Computed values

Task: estimate the PBEsol result for a (111) film of Ni (about 14 Å thick).
Answer: density of states within about 0.2 eV of the Fermi level 1.647 states/eV per atom, spin polarisation near the Fermi level -79.05 % and largest spin moment on one atom 0.679 μB

Q: What does LDA give for the (0 1 0) facet of ordered Zr0.5Ti0.5C [#59] (9.6 Å film)?
A: The density of states within about 0.2 eV of the Fermi level is 0.210 states/eV per atom.

Q: What does LDA give for the (0 0 1) facet of CaBi2 [#63] (11.3 Å film)?
A: The density of states within about 0.2 eV of the Fermi level is 0.686 states/eV per atom.

Q: What does PBEsol give for the (100) surface of Hf2Ag [I4/mmm] (6.4 Å film)?
A: The density of states within about 0.2 eV of the Fermi level is 1.269 states/eV per atom.

Q: What does vdW-DF-cx give for the (1 0 1) facet of CuO (cupric oxide) [#131] (12.6 Å film)?
A: The density of states within about 0.2 eV of the Fermi level is 0.597 states/eV per atom.

Q: What does PBE give for a film, in (100) orientation, of Cu2Sb (dicopper antimonide) (about 8 Å thick, with Ag for the outermost Cu)?
A: The density of states within about 0.2 eV of the Fermi level is 0.404 states/eV per atom.

Q: What does PBEsol+D3 give for α-ThSi2-type strontium disilicide?
A: The density of states within about 0.2 eV of the Fermi level is 0.274 states/eV per atom.

Task: estimate the PBEsol result for the (11-20) facet of Ru2NiCu [#166] (3.9 Å film).
Answer: density of states within about 0.2 eV of the Fermi level 1.706 states/eV per atom

Task: estimate the PBEsol result for the (1 0 0) facet of NbW [#65] (6.4 Å film).
Answer: density of states within about 0.2 eV of the Fermi level 1.819 states/eV per atom

Task: estimate the WC result for ZrSi2-type hafnium disilicide.
Answer: density of states within about 0.2 eV of the Fermi level 0.224 states/eV per atom

Q: What does PBE give for CoNiAl2 [#139]?
A: The density of states within about 0.2 eV of the Fermi level is 0.610 states/eV per atom, the spin polarisation near the Fermi level is -15.33 %, the shear modulus (Hill average) is 70.22 GPa, the Young's modulus (Hill average) is 184.1 GPa, the elastic constant C11 is 294.2 GPa and the elastic constant C12 is 43.12 GPa.

Task: estimate the LDA result for RuO2 [P42/mnm].
Answer: density of states within about 0.2 eV of the Fermi level 0.609 states/eV per atom